MEAM (force field) run on MgCa5 (P4/mmm, no. 123) finished: bulk modulus B = 21 GPa
LDA run on ordered Mg0.25Cd0.75S0.25Te0.75 (P3m1, no. 156) finished: computed width of the largest electronic gap close to EF = 0.610 eV, computed energy gap between occupied and unoccupied states = 0.610 eV
PBEsol run on AlIn3N3P(11-20) (P3m1, no. 156), 3.5 Å thick film finished: computed bandgap = 1.64 eV
HSE06 run on Al6Mn (Cmcm, no. 63), Ge_Mn, on 1 of 6 sublattice sites finished: density of states within about 0.4 eV of the Fermi energy = 0.272 states/eV per atom
MACE-MPA-0 (machine-learned potential) run on CuAgAuY3Mg3 (P3, no. 143), neutral Au_Y, 27-atom cell, chemical potentials of the pure elements finished: formation enthalpy = 0.79 eV
SOGGA run on Ni5FeMnCr (Immm, no. 71) (remark: doubtful) finished: magnetization M = 0.69 Bohr magnetons per atom
HSE06 run on D022 NbAl3 (I4/mmm), Au substituting for Nb, 1 in 9 finished: substitution energy = 2.63 eV
r²SCAN+SOC run on PtIrCaSi2(100) (P4/nmm, no. 129), 6.1 Å thick film finished: computed bandgap = 0.00 eV
r²SCAN+SOC run on Ba2Ag2S2Se (C2/m), (001) surface, 11.9 Å film finished: conduction band minimum below the vacuum level = 2.81 eV
PBEsol run on Al5Ru (I4/mcm, no. 140), Si_Al (2-fold site), 10% Si doping finished: density of states within about 0.4 eV of the Fermi energy = 0.389 states/eV per atom
r²SCAN+SOC run on Ta2HfGe2(100) (P4/mbm, no. 127), 13.9 Å thick film finished: density of states within about 0.2 eV of the Fermi energy = 0.502 states/eV per atom
HSE12s run on LaNi3Cu2 (P6/mmm), neutral La vacancy, 36-atom cell finished: density of states within about 0.4 eV of the Fermi energy = 0.346 states/eV per atom
SG4 run on Ti3B4 (C2/m, no. 12) finished: density of states within about 0.4 eV of the Fermi energy = 0.412 states/eV per atom
r²SCAN run on ordered Cd0.6Hg0.4S0.6Se0.4 (C2, no. 5) finished: heat of formation = -0.57 eV per atom
r²SCAN run on Ti4Ta3VN4 (I4mm) (remark: doubtful: the cell and its end members may not have kept one structure) finished: E_mix (ref. TiVN and TiTaN, both P4/nmm) = 53.84 meV/atom
PBEsol run on NiLaGe(100) (P4/nmm, no. 129), 8.4 Å thick film finished: density of states within about 0.2 eV of the Fermi energy = 0.918 states/eV per atom
r²SCAN+D3(BJ) run on Hf2ZrS4Te2 (P3m1) finished: density of states within about 0.4 eV of the Fermi energy = 0.202 states/eV per atom
vdW-DF3-opt1 run on ordered LaP0.2As0.8(010) (Immm, no. 71), 12.2 Å thick film finished: work function φ = 3.86 eV
HSEsol run on LaBaAs (Fmmm, no. 69) finished: density of states within about 0.4 eV of the Fermi energy = 0.707 states/eV per atom
rev-vdW-DF2 run on IrLa6Te2 (P31m, no. 157), Cl_Te, on 1 of 6 sublattice sites finished: density of states within about 0.4 eV of the Fermi energy = 0.953 states/eV per atom
r²SCAN run on Al4Au3Sr2Sb (P-4m2, no. 115), Zn_Au (4-fold site), on 1 of 12 sublattice sites finished: unit-cell parameter a = 4.544 angstrom, c = 10.74 angstrom, average distance from the dopant site to its 4 nearest neighbors = 2.827 angstrom, volume change per atom = 0.166 %
OFR2 run on AuCu (Pm-3m), (110) surface, 10.8 Å film (remark: doubtful: it includes the strain energy of another functional's geometry) finished: surface energy = 1.20 J m-2
AM05 run on B2 NiAl (Pm-3m), Pt substituting for Al, 1 in 16 finished: density of states within about 0.4 eV of the Fermi energy = 0.444 states/eV per atom
WC run on SnScSr (P4/nmm, no. 129) finished: density of states within about 0.2 eV of the Fermi energy = 1.461 states/eV per atom